r2SCAN predicts that orthorhombic Li3CaF5 [No. 63] has a bulk modulus B of 68 GPa.